Computed values

EAM (force field) predicts that WMo4 [Fmmm] (+2% biaxial strain in the (001) plane) has a volume of 16 Å³/atom.
PBEsol gives a 2D form of Fe2BiCl a net magnetic moment of 1.3 μB/atom.